First-principles data

Pu₃CaCs₄O₁₂ (Im-3m) | r2SCAN meta-GGA | electron effective mass 3.40 m₀
elpasolite-type N₂H₈NaAlF₆ | r2SCAN meta-GGA | hydrostatic pressure coefficient of the energy gap 144 meV/GPa | calculated band gap volume deformation potential -6.63 eV | calculated hydrostatic deformation potential of the lowest direct gap (dE/d ln V) -6.63 eV | bulk modulus B 46.0 GPa
Zn₂Au₅Sr₂ (P4/mmm) | r2SCAN meta-GGA | density 11 g/cm³
ThCuLiSe₃ (Cmcm) | HSE06 hybrid DFT | calculated min. direct gap 2.16 eV | calculated E_gap with SO coupling 2.08 eV | calculated smallest direct gap including spin–orbit coupling (SOC) 2.14 eV
C₁₀H₁₀N₂NaO₄ReS₂ (P-1) | r2SCAN+rVV10 | N 2p electron count per atom (filled states) 3.7 | centre of gravity of the occupied N 2p states with respect to the top of the valence band -5.14 eV | H 1s electron count per atom (filled states) 0.6 | centre of gravity of the occupied H 1s states with respect to the top of the valence band -6.25 eV | S 3p electron count per atom (filled states) 4.3 | centre of gravity of the occupied S 3p states with respect to the top of the valence band -2.84 eV
Cu₃Ba (Pmmn) | r2SCAN meta-GGA | ρλ along the worst axis 43.5 ×10⁻¹⁶ Ω m²
Ti2Pd3Zn (P4mm) | r2SCAN meta-GGA | absorption cross section per unit volume of a small sphere in water from 400 to 700 nm 10 μm²/μm³ | absorption cross section per unit volume of a small sphere in water from 700 to 1350 nm 4.7 μm²/μm³
CsGaSe₂O₆ (C2/m) | r2SCAN meta-GGA | calculated hydrostatic deformation potential of the lowest direct gap (dE/d ln V) -4.50 eV | bulk modulus B 37.3 GPa
LiSr2LaTe4 (P2/m) | r2SCAN+rVV10 | La 5d electron count per atom (filled states) 1.8 | La 4f electron count per atom (filled states) 0.2 | centre of gravity of the occupied La 4f states with respect to the top of the valence band -1.02 eV | Te 5s electron count per atom (filled states) 1.8 | centre of gravity of the occupied Te 5s states with respect to the top of the valence band -9.87 eV | Te 5p electron count per atom (filled states) 5.1
As2Se5 (Fdd2) | r2SCAN+rVV10 shifted to the HSE06 gap | refractive index n_a at 589 nm 3.02 | b-axis refractive index at 589 nm 2.83 | refractive index n_c at 589 nm 2.87 [lab value: As2Se5 (amorphous, glass): refractive index 2.653 (at 5000 nm)]
Bi₃Ca₄ (I-43d) | r2SCAN+rVV10 | lightness (L*) 67 | CIELAB a* -4 | b* (CIELAB color) -7 | C* 8
PdMn₂Te₄ (Fd-3m) | r2SCAN+rVV10 | Mn 3d PDOS at E_F (states/eV/Mn atom) 0.23 | Pd 4d PDOS at E_F (states/eV/Pd atom) 0.41 | Te 5s PDOS at E_F (states/eV/Te atom) 0.018 | Te 5p PDOS at E_F (states/eV/Te atom) 0.43
GaAu₂Sr₆ (Fmmm) | r2SCAN+rVV10 | Au 5d electron count per atom (filled states) 9.9 | DOS-weighted average of E − E_F over occupied Au 5d states -4.59 eV | Ga 4s electron count per atom (filled states) 1.7 | DOS-weighted average of E − E_F over occupied Ga 4s states -5.67 eV | Ga 4p electron count per atom (filled states) 3.4 | DOS-weighted average of E − E_F over occupied Ga 4p states -0.93 eV
Cu₄CsSe₃ (P4/mmm) | r2SCAN meta-GGA | absolute value of eQV_zz/h at the copper nucleus 19.2 MHz | highest Cu NQR frequency 9.68 MHz
Ag2In2TeS3 (C2) | r2SCAN+rVV10 | shear elastic modulus 13.3 GPa | modulus of elasticity in tension 37.0 GPa | Poisson ratio (ν) 0.39 | density 5.29 g/cm³ | bulk modulus B 54.9 GPa | universal anisotropic index 1.1
Gd₃Fe₄CmO₁₂ (Pm) | HSE06 hybrid DFT | max. abs. magnetic moment per Gd atom (within atomic spheres) 6.87 μB | max abs(m_Cm) within atomic spheres 6.40 μB | max. abs. magnetic moment per Fe atom (within atomic spheres) 3.98 μB
PuLi₂Rb₃F₉ (P-3m1) | r2SCAN meta-GGA | electron effective mass m_n* (density of states) 18 m₀ | effective DOS N_c (T = 300 K) 1.9e+21 cm^-3 | separation between the lowest conduction band and the next one of the same spin 0.58 eV | energy separation to the opposite-spin conduction band minimum 0.97 eV | hole DOS effective mass 24 m₀ | effective DOS N_v (T = 300 K) 3e+21 cm^-3
Sc2MgGa2 (P4/mbm) | r2SCAN meta-GGA | bulk modulus B 76 GPa
Sr2CaPd6Pt3 (R-3m) | r2SCAN meta-GGA | Im ε_inter at ħω = 0.5 eV 47 | Im ε_inter at ħω = 0.75 eV 43 | Im ε_inter at ħω = 1 eV 51 | Im ε_inter at ħω = 1.25 eV 42 | Im ε_inter at ħω = 1.5 eV 26 | Im ε_inter at ħω = 2 eV 19
PdNi₂Si₄ (R-3m) | r2SCAN meta-GGA | nearest-neighbour bond length d(Ni–Si) 2.26 angstrom | nearest-neighbour bond length d(Ni–Pd) 2.52 angstrom
LaCF (C2/m) | r2SCAN meta-GGA | real permittivity ε′ at 633 nm 1.8 | imaginary dielectric function ε_2(633 nm) 2.5
TiBi₂CaO₆ (R3) | r2SCAN meta-GGA | nearest-neighbour bond length d(Ti–O) 1.89 angstrom | nearest-neighbour bond length d(Bi–O) 2.20 angstrom | nearest-neighbour bond length d(Ca–O) 2.24 angstrom
Au₃Mg₂Ba (Cmcm) | r2SCAN meta-GGA | density of states at the Fermi energy 0.43 per eV per atom
C₁₄H₁₄N₈NiO₂ (P2₁/c) | r2SCAN+rVV10 | Ni 3d electron count per atom (filled states) 8.3 | centre of gravity of the occupied Ni 3d states with respect to the top of the valence band -1.80 eV | C 2p electron count per atom (filled states) 2.6 | centre of gravity of the occupied C 2p states with respect to the top of the valence band -5.50 eV | O 2p electron count per atom (filled states) 4.5 | centre of gravity of the occupied O 2p states with respect to the top of the valence band -4.07 eV